[transition-state theory on r²SCAN+rVV10] clean Mo(110) surface, reaction Hf(NMe2)4 → C8H23HfN4* + H* (by C-H scission; Hf(NMe2)4 = tetrakis(dimethylamido)hafnium) at a full inhibitor layer of 3-hexyne (bound by hexyne → C6H9* + ½ H2; 3.3 per nm²), cell footprint 1.54 nm², gas pressure set to 10 Pa (remark: not checked against measurements; a product has no bond to the surface, and might desorb; with estimated vibrations): log10 of the rate constant of the reverse reaction in s⁻¹ at 250 °C = -0.9
[transition-state theory on rev-vdW-DF2//r²SCAN+rVV10] clean Ru(0001) surface, reaction RuO4 → RuO3* + O* at a full inhibitor layer of ethanethiol (bound by EtSH → C2H5S* + ½ H2; 6.3 per nm²), cell footprint 1.57 nm², gas pressure set to 10 Pa (remark: not checked against measurements; each molecule is taken to wait as the bound ion; from a constrained structure, not a true saddle; the inhibitors move aside, over an unknown barrier; the rate leaves out the wait in a deeper state, so may be far too fast; the top may be a constrained point on the way into the layer; with estimated vibrations): log10 of the rate constant of the reverse reaction in s⁻¹ at 250 °C = -8.6, log10 of the reaction probability per surface collision at 250 °C = -4.9
[transition-state theory on optB88-vdW//r²SCAN+rVV10] bare W(110), reaction Mo(NtBu)2(NMe2)2 → Mo(NtBu)2(NMe2)* + NMe2* (Mo(NtBu)2(NMe2)2 = bis(tert-butylimido)bis(dimethylamido)molybdenum) at a full inhibitor layer of bis(dimethylamino)dimethylsilane (bound by SiMe2(NMe2)2 → SiC4H12N* + C2H6N*; 1.3 per nm²), less one molecule per cell,, 1.48 nm² cell, gas at 10 Pa (remark: not checked against measurements; an unconfirmed saddle; the inhibitors move aside, over an unknown barrier; with estimated vibrations): log10 of the rate constant of the reverse reaction in s⁻¹ at 250 °C = 7.4, log10 of the reaction probability per surface collision at 250 °C = 0.0
[transition-state theory on ωB97M-V//r²SCAN+rVV10] a-WO3 with 4.1 OH/nm² (W native oxide model), reaction MoF6 → MoF5* + F*, cell footprint 1.46 nm², gas pressure set to 10 Pa (remark: r2SCAN+rVV10 missed its lab check on sticking probabilities; from a constrained structure, not a true saddle; one patch of a glass that a learned potential made; with estimated vibrations): log10 of the rate constant of the reverse reaction in s⁻¹ at 250 °C = 10.9, lg(rf / s⁻¹) per site, reverse reaction excluded, T = 250 °C = 4.2
[transition-state theory on HSE06-D3(BJ)//r²SCAN+rVV10] a-HfO2 slab with 6.7 surface OH per nm², reaction [C6H6N]* + HfI4 → I* + [C6H6N]HfI3 at a full inhibitor layer of aniline (bound by aniline + OH* → C6H6N* + H2O; 4.2 per nm²), less one molecule per cell,, cell footprint 1.19 nm², gas pressure set to 10 Pa (remark: not checked against measurements; from a constrained structure, not a true saddle; in the adsorbed product the ligand only bridges to the surface; one patch of a glass that a learned potential made; the constraint may raise the top; with estimated vibrations): log10 of the rate constant of the reverse reaction in s⁻¹ at 250 °C = 10.2
[transition-state theory on rev-vdW-DF2//r²SCAN+rVV10] hydroxylated monoclinic ZrO2(-111) with 4.5 bridging OH nm⁻², reaction [C4H10O3P]H* + Hf(NMe2)4 → [C4H10O3P]Hf(NMe2)3* + HNMe2 (Hf(NMe2)4 = tetrakis(dimethylamido)hafnium) at a full inhibitor layer of butylphosphonic acid (bound by BuPO3H2 + OH* → PC4H10O3* + H2O; 4.5 per nm²), cell footprint 1.33 nm², gas pressure set to 10 Pa (remark: not checked against measurements; a product has no bond to the surface, and might desorb; an unconfirmed saddle; other bonds change too; the reference layer relaxed to a lower form; with estimated vibrations): log10 of the rate constant of the reverse reaction in s⁻¹ at 250 °C = 1.0
[transition-state theory on rev-vdW-DF2//r²SCAN+rVV10] bare TiN(100), reaction TiCl4 → TiCl3* + Cl* at a full inhibitor layer of acetylacetone (enol) (bound by Hacac → C5H7O2* + ½ H2; 3.4 per nm²), less one molecule per cell,, 1.78 nm² cell, gas at 10 Pa (remark: not checked against measurements; from a constrained structure, not a true saddle; the rate leaves out the wait in a deeper state, so may be far too fast; the top may be a constrained point on the way into the layer; with estimated vibrations): log10 of the rate constant of the reverse reaction in s⁻¹ at 250 °C = -9.5, log10 of the reaction probability per surface collision at 250 °C = -0.6
[transition-state theory on rev-vdW-DF2//r²SCAN+rVV10] Cu native-oxide surrogate, Cu2O(100) with 5.6 bridging OH per square nanometer, reaction O-H* + MoO2Br2 → O-MoO2Br* + HBr, cell footprint 1.43 nm², gas pressure set to 10 Pa (remark: this method missed its lab check on sticking probabilities; the path was followed in a higher electronic state): log10 of the rate constant of the reverse reaction in s⁻¹ at 250 °C = 7.2, log10 of the reaction probability per surface collision at 250 °C = -2.0
[transition-state theory on optB88-vdW//r²SCAN+rVV10] disordered RuO2 layer on Ru(0001), with 3.8 OH per nm² (a model of ruthenium's native oxide), reaction O-H* + SiMe2(NMe2)2 → O-SiMe2(NMe2)* + HNMe2 (SiMe2(NMe2)2 = bis(dimethylamino)dimethylsilane), cell footprint 1.57 nm², gas pressure set to 10 Pa (remark: r2SCAN+rVV10 missed its lab check on sticking probabilities; a higher saddle may lie on the way; its electronic state is in doubt; one patch of a glass that a learned potential made; with estimated vibrations): log10 of the rate constant of the reverse reaction in s⁻¹ at 250 °C = 11.7, log10 of the reaction probability per surface collision at 250 °C = 0.0
[transition-state theory on ωB97M-V//r²SCAN+rVV10] a-SiO2 slab with 4.1 surface OH per nm², reaction O-H* + HfCp(NMe2)3 → O-Hf(C5H5)(NMe2)2* + HNMe2 (HfCp(NMe2)3 = (cyclopentadienyl)tris(dimethylamido)hafnium) at a full inhibitor layer of (dimethylamino)trimethylsilane (bound by SiMe3(NMe2) + H* → SiC3H9* + C2H7N; 2.8 per nm²), cell footprint 1.45 nm², gas pressure set to 10 Pa (remark: not checked against measurements; a spectator ligand has slipped on or left its metal; from a constrained structure, not a true saddle; one patch of a glass that a learned potential made; the slab has a lower form; with estimated vibrations): log10 of the rate constant of the reverse reaction in s⁻¹ at 250 °C = 10.2
[transition-state theory on optB88-vdW//r²SCAN+rVV10] a-Al2O3 slab with 7.2 surface OH per nm², reaction OH* + AcOH → OAc* + H2O (AcOH = acetic acid), cell footprint 1.11 nm², gas pressure set to 10 Pa (remark: r2SCAN+rVV10 missed its lab check on sticking probabilities; one patch of a glass that a learned potential made; the slab has a lower form; with estimated vibrations): log10 of the rate constant of the reverse reaction in s⁻¹ at 250 °C = 12.0, log10 of the reaction probability per surface collision at 250 °C = 0.0
[transition-state theory on rev-vdW-DF2//r²SCAN+rVV10] bare Co(0001), reaction MoCp2H2 → MoH(C5H5)2* + H* (MoCp2H2 = bis(cyclopentadienyl)dihydridomolybdenum), 0.84 nm² cell, gas at 10 Pa (remark: this method missed its lab check on sticking probabilities): log10 of the rate constant of the reverse reaction in s⁻¹ at 250 °C = 9.6, log10 of the reaction probability per surface collision at 250 °C = 0.0
[transition-state theory on rev-vdW-DF2//r²SCAN+rVV10] amorphous Si3N4, surface groups: 4.3 NH2/nm² + 4.3 NH/nm², reaction N-H* + Hf(NEtMe)4 → N-Hf(NEtMe)3* + HNEtMe (Hf(NEtMe)4 = tetrakis(ethylmethylamido)hafnium) at a full inhibitor layer of butanal (bound by butanal → C4H8O*; 0.9 per nm²), cell footprint 1.16 nm², gas pressure set to 10 Pa (remark: not checked against measurements; its edge-sharing tetrahedra may be unusually reactive; one patch of a glass that a learned potential made; the slab has a lower form; with estimated vibrations): log10 of the rate constant of the reverse reaction in s⁻¹ at 250 °C = 8.3, log10 of the reaction probability per surface collision at 250 °C = -4.9
[transition-state theory on ωB97M-V//r²SCAN+rVV10] amorphous Si2N2O substrate exposing 1.7 NH2, 3.4 OH and 3.4 NH sites per square nanometer, reaction N-H* + BCl3 → N-BCl2* + HCl, cell footprint 1.18 nm², gas pressure set to 10 Pa (remark: r2SCAN+rVV10 missed its lab check on sticking probabilities; its edge-sharing tetrahedra may be unusually reactive; one patch of a glass that a learned potential made; the adsorbed by-product has given its proton to another atom; the slab has a lower form; with estimated vibrations): log10 of the rate constant of the reverse reaction in s⁻¹ at 250 °C = 9.7
[transition-state theory on r²SCAN+rVV10] clean Cu(110) surface, reaction Hf(NMe2)4 → C8H23HfN4* + H* (by C-H scission; Hf(NMe2)4 = tetrakis(dimethylamido)hafnium) at a full inhibitor layer of butanethiol (bound by BuSH → C4H9S* + ½ H2; 5.6 per nm²), less one molecule per cell,, cell footprint 1.08 nm², gas pressure set to 10 Pa (remark: not checked against measurements; a product has no bond to the surface, and might desorb; the inhibitors move aside, over an unknown barrier; with estimated vibrations): log10 of the rate constant of the reverse reaction in s⁻¹ at 250 °C = 9.7